Relaxed structures from a DFT study of vanadium (V, which isn't a vacancy) on Si's site next to interstitial C in SiC (P63mc); 4H polytype

They can include metastable forms, forms that only their symmetry keeps from distorting, and reference structures, such as a clean host or a free molecule. Many lattices were held, and may come from another functional. Learned potentials proposed many of the starting structures, and made any amorphous part.

A supercell with the defect (49 C, 47 Si and 1 V atoms, charge +3), relaxed in r2SCAN:
97
Lattice="9.2337 5.3311 0 -9.2337 5.3311 0 0 5.3311 10.0772" pbc="T T T"
Si 4.62 2.678 0.004
Si -3.064 5.335 0.009
C 1.517 2.62 1.849
C -0.064 5.349 1.847
C 1.486 8.043 1.849
C -1.554 2.672 1.89
C -6.17 5.342 1.889
C 6.139 5.339 1.923
C -3.096 5.354 1.892
C 3.029 5.356 1.937
C -4.635 8.014 1.926
C -1.556 8.009 1.888
C 4.641 8.035 1.868
C -0.024 10.669 1.873
Si 1.374 4.363 2.381
Si 3.058 7.288 2.385
Si -0.032 1.762 2.513
Si -1.581 4.447 2.515
Si 4.624 4.443 2.451
Si -4.622 4.479 2.521
Si -6.172 7.105 2.525
Si -3.077 7.117 2.529
Si -0.027 7.121 2.503
Si 6.154 7.122 2.527
Si -1.54 9.772 2.524
Si 1.51 9.81 2.513
V 2.867 5.451 3.999
C 1.376 4.382 4.326
C 3.047 7.275 4.328
C -1.572 4.446 4.405
C -6.158 7.118 4.42
C -3.077 7.114 4.421
C -0.009 7.113 4.397
C 6.145 7.105 4.419
C -1.541 9.77 4.418
C 1.519 9.8 4.405
C 4.614 9.793 4.414
C -0.017 12.43 4.408
C -4.657 9.797 4.723
Si -0.063 5.351 5.034
Si -7.712 7.958 5.042
Si -1.541 7.998 5.048
Si 1.491 8.041 5.036
Si 4.64 8.029 5.043
Si 7.696 8.007 5.042
Si 0 10.67 5.048
Si 3.07 10.655 5.047
Si -3.084 5.329 5.051
Si -4.606 7.886 5.116
Si -2.977 10.71 5.114
C -5.608 10.338 5.62
C 0.021 5.318 6.903
C -1.523 7.986 6.926
C 1.563 7.981 6.907
C 4.618 7.977 6.927
C -6.016 10.585 6.944
C 6.173 10.646 6.933
C 0.022 10.655 6.93
C 3.092 10.653 6.933
C -1.528 13.322 6.921
C 1.556 13.335 6.924
C -4.585 7.949 6.971
C -3.024 10.66 6.966
Si 1.563 6.2 7.504
Si 0.004 14.214 7.548
Si -1.525 6.213 7.561
Si -6.117 8.79 7.616
Si -3.043 8.872 7.579
Si 0.012 8.873 7.554
Si 3.086 8.877 7.555
Si 6.174 8.879 7.56
Si 1.554 11.539 7.556
Si 4.639 11.509 7.584
Si -4.514 11.568 7.624
Si -1.496 11.558 7.575
C 1.558 6.198 9.403
C 0.004 8.879 9.443
C -0.01 14.222 9.433
C -1.538 6.219 9.456
C -6.151 8.877 9.474
C -3.066 8.893 9.458
C 3.078 8.883 9.461
C 6.153 8.886 9.458
C 4.622 11.545 9.48
C -4.607 11.56 9.486
C -1.538 11.561 9.453
C 1.54 11.553 9.46
Si 1.537 7.97 10.03
Si -0.016 10.663 10.04
Si 3.079 10.659 10.042
Si 1.514 13.341 10.047
Si 0.003 5.329 10.055
Si -4.593 8.004 10.062
Si -1.534 7.995 10.074
Si -6.153 10.662 10.076
Si 6.163 10.657 10.075
Si -1.54 13.333 10.072

A supercell with the defect (49 C, 47 Si and 1 V atoms, charge +3), relaxed in HSE06:
97
Lattice="9.2337 5.3311 0 -9.2337 5.3311 0 0 5.3311 10.0772" pbc="T T T"
Si 4.621 2.678 0.003
Si -6.153 5.331 -0.001
Si -3.064 5.335 0.008
C 1.517 2.62 1.85
C -0.064 5.349 1.847
C 1.486 8.043 1.85
C -1.553 2.672 1.89
C -6.17 5.341 1.889
C 6.14 5.339 1.923
C -3.095 5.353 1.892
C 3.03 5.356 1.939
C -4.635 8.013 1.927
C -1.556 8.009 1.888
C 4.641 8.035 1.869
C -0.023 10.669 1.874
Si 1.376 4.364 2.379
Si 4.625 4.442 2.445
Si 3.058 7.285 2.383
Si -0.031 1.763 2.513
Si -1.581 4.447 2.515
Si -4.622 4.478 2.521
Si -6.172 7.104 2.525
Si -3.077 7.116 2.529
Si -0.027 7.121 2.503
Si 6.155 7.123 2.527
Si -1.539 9.772 2.524
Si 1.511 9.809 2.513
V 2.869 5.45 3.996
C 1.388 4.391 4.331
C 3.045 7.261 4.333
C -1.571 4.446 4.405
C -6.158 7.117 4.42
C -3.079 7.115 4.421
C -0.012 7.114 4.397
C 6.145 7.105 4.419
C -1.543 9.77 4.418
C 1.52 9.798 4.406
C 4.613 9.79 4.414
C -0.015 12.432 4.408
C -4.669 9.803 4.72
Si -0.065 5.353 5.035
Si -7.711 7.959 5.043
Si -1.543 7.999 5.048
Si 1.488 8.041 5.037
Si 4.64 8.027 5.044
Si 7.696 8.007 5.042
Si -0.001 10.67 5.048
Si 3.07 10.655 5.047
Si -3.085 5.328 5.051
Si -4.608 7.885 5.116
Si -2.977 10.711 5.113
C -5.61 10.341 5.62
C 0.021 5.319 6.903
C -1.522 7.986 6.926
C 1.563 7.981 6.908
C 4.618 7.976 6.928
C -6.017 10.586 6.943
C 6.173 10.646 6.934
C 0.023 10.655 6.931
C 3.092 10.653 6.934
C -1.528 13.322 6.922
C 1.557 13.335 6.925
C -4.584 7.95 6.97
C -3.025 10.659 6.965
Si 1.564 6.199 7.503
Si 0.004 14.214 7.548
Si -1.525 6.213 7.56
Si -6.116 8.79 7.616
Si -3.042 8.872 7.578
Si 0.012 8.873 7.554
Si 3.086 8.877 7.556
Si 6.173 8.879 7.56
Si 1.553 11.539 7.556
Si 4.64 11.509 7.583
Si -4.514 11.567 7.624
Si -1.497 11.558 7.574
C 1.558 6.198 9.403
C 0.004 8.879 9.443
C -0.011 14.222 9.433
C -1.538 6.22 9.456
C -6.15 8.877 9.475
C -3.066 8.893 9.457
C 3.078 8.883 9.462
C 6.153 8.886 9.458
C 4.622 11.545 9.481
C -4.607 11.56 9.487
C -1.539 11.562 9.452
C 1.541 11.553 9.461
Si 1.537 7.97 10.03
Si -0.016 10.663 10.04
Si 3.079 10.659 10.041
Si 1.514 13.341 10.047
Si 0.003 5.329 10.054
Si -4.592 8.005 10.062
Si -1.534 7.995 10.074
Si 6.164 10.657 10.074
Si -1.54 13.333 10.071

A supercell with the defect (49 C, 47 Si and 1 V atoms, charge +3), relaxed in PBEsol:
97
Lattice="9.2337 5.3311 0 -9.2337 5.3311 0 0 5.3311 10.0772" pbc="T T T"
Si 4.62 2.679 0.009
Si -6.154 5.331 0.001
Si -3.065 5.335 0.008
Si 6.163 5.325 0.002
C 1.518 2.617 1.849
C -0.068 5.351 1.846
C 1.482 8.045 1.849
C -1.553 2.673 1.889
C -6.171 5.34 1.89
C 6.139 5.339 1.926
C -3.097 5.354 1.892
C 3.027 5.358 1.937
C -4.635 8.014 1.93
C -1.557 8.009 1.888
C 4.644 8.036 1.869
C -0.024 10.67 1.872
Si 1.374 4.364 2.379
Si 3.057 7.287 2.383
Si -0.032 1.763 2.513
Si -1.582 4.448 2.515
Si 4.626 4.441 2.477
Si -4.622 4.479 2.522
Si -6.172 7.103 2.526
Si -3.077 7.116 2.528
Si -0.027 7.121 2.503
Si 6.155 7.123 2.527
Si -1.539 9.773 2.524
Si 1.51 9.81 2.514
V 2.867 5.451 3.984
C 1.382 4.382 4.328
C 3.049 7.271 4.33
C -1.572 4.445 4.404
C -6.158 7.117 4.42
C -3.075 7.114 4.419
C -0.008 7.112 4.397
C 6.145 7.105 4.419
C -1.54 9.768 4.417
C 1.52 9.799 4.406
C 4.614 9.793 4.414
C -0.017 12.43 4.407
C -4.663 9.8 4.702
Si -0.062 5.351 5.035
Si -7.712 7.957 5.043
Si -1.54 7.998 5.049
Si 1.491 8.04 5.038
Si 4.64 8.029 5.044
Si 7.695 8.006 5.041
Si -0.001 10.669 5.049
Si 3.071 10.656 5.048
Si -3.084 5.329 5.052
Si -4.606 7.889 5.111
Si -2.979 10.708 5.108
C -5.615 10.341 5.61
C 0.021 5.318 6.904
C -1.522 7.985 6.927
C 1.565 7.98 6.909
C 4.616 7.977 6.928
C -6.018 10.587 6.938
C 6.173 10.646 6.934
C 0.023 10.655 6.931
C 3.092 10.655 6.934
C -1.53 13.321 6.921
C 1.556 13.337 6.925
C -4.584 7.952 6.969
C -3.027 10.658 6.963
Si 1.568 6.196 7.502
Si 0.002 14.214 7.548
Si -1.524 6.212 7.562
Si -6.117 8.793 7.615
Si -3.043 8.872 7.577
Si 0.013 8.872 7.554
Si 3.086 8.879 7.558
Si 6.172 8.878 7.561
Si 1.555 11.54 7.558
Si 4.64 11.51 7.584
Si -4.517 11.567 7.624
Si -1.497 11.558 7.573
C 1.558 6.197 9.402
C 0.005 8.879 9.443
C -0.012 14.222 9.432
C -1.538 6.219 9.457
C -6.151 8.877 9.476
C -3.065 8.894 9.457
C 3.078 8.883 9.463
C 6.152 8.886 9.459
C 4.623 11.546 9.482
C -4.608 11.561 9.489
C -1.54 11.562 9.451
C 1.542 11.553 9.462
Si 1.537 7.969 10.029
Si -0.015 10.663 10.039
Si 3.081 10.658 10.049
Si 1.514 13.341 10.046
Si 0.004 5.329 10.054
Si -4.592 8.005 10.061
Si -1.533 7.995 10.074
Si -1.541 13.333 10.071

A supercell with the defect (49 C, 47 Si and 1 V atoms, charge +3), relaxed in RPBE:
97
Lattice="9.2337 5.3311 0 -9.2337 5.3311 0 0 5.3311 10.0772" pbc="T T T"
Si 4.62 2.68 0.009
Si -6.154 5.331 0
Si -3.064 5.335 0.008
Si 6.163 5.325 0.002
C 1.518 2.615 1.848
C -0.068 5.351 1.845
C 1.482 8.045 1.849
C -1.553 2.673 1.889
C -6.171 5.34 1.89
C 6.14 5.339 1.926
C -3.096 5.354 1.892
C 3.027 5.357 1.932
C -4.635 8.014 1.93
C -1.557 8.009 1.888
C 4.646 8.037 1.867
C -0.024 10.669 1.872
Si 1.373 4.362 2.376
Si 3.058 7.289 2.381
Si -0.032 1.762 2.513
Si -1.582 4.448 2.515
Si 4.625 4.442 2.473
Si -4.622 4.479 2.522
Si -6.171 7.104 2.526
Si -3.077 7.117 2.528
Si -0.027 7.121 2.503
Si 6.156 7.122 2.527
Si -1.539 9.772 2.524
Si 1.51 9.81 2.514
V 2.86 5.455 3.992
C 1.371 4.376 4.327
C 3.05 7.283 4.329
C -1.574 4.445 4.404
C -6.158 7.118 4.42
C -3.074 7.114 4.419
C -0.006 7.111 4.396
C 6.144 7.105 4.418
C -1.539 9.767 4.417
C 1.519 9.802 4.405
C 4.614 9.795 4.414
C -0.019 12.429 4.407
C -4.656 9.796 4.704
Si -0.065 5.35 5.035
Si -7.714 7.955 5.042
Si -1.539 7.997 5.049
Si 1.491 8.043 5.037
Si 4.641 8.031 5.044
Si 7.695 8.006 5.041
Si -0.002 10.669 5.049
Si 3.07 10.657 5.048
Si -3.085 5.33 5.052
Si -4.605 7.887 5.112
Si -2.977 10.708 5.109
C -5.61 10.338 5.615
C 0.021 5.318 6.904
C -1.521 7.984 6.927
C 1.565 7.98 6.909
C 4.617 7.977 6.928
C -6.018 10.587 6.944
C 6.174 10.645 6.934
C 0.023 10.654 6.931
C 3.092 10.654 6.934
C -1.529 13.321 6.921
C 1.556 13.336 6.925
C -4.583 7.951 6.97
C -3.026 10.658 6.964
Si 1.567 6.197 7.503
Si 0.003 14.214 7.548
Si -1.524 6.212 7.562
Si -6.117 8.79 7.616
Si -3.042 8.871 7.578
Si 0.014 8.872 7.554
Si 3.087 8.879 7.558
Si 6.173 8.878 7.562
Si 1.555 11.54 7.557
Si 4.64 11.509 7.585
Si -4.515 11.568 7.626
Si -1.496 11.558 7.574
C 1.558 6.196 9.401
C 0.005 8.878 9.443
C -0.012 14.222 9.432
C -1.538 6.219 9.457
C -6.151 8.877 9.476
C -3.064 8.894 9.457
C 3.078 8.883 9.463
C 6.152 8.886 9.459
C 4.623 11.545 9.482
C -4.608 11.561 9.49
C -1.54 11.562 9.451
C 1.541 11.553 9.461
Si 1.537 7.968 10.029
Si -0.015 10.663 10.038
Si 3.08 10.659 10.046
Si 1.514 13.341 10.046
Si 0.003 5.329 10.054
Si -4.592 8.004 10.06
Si -1.533 7.995 10.074
Si -1.54 13.333 10.071
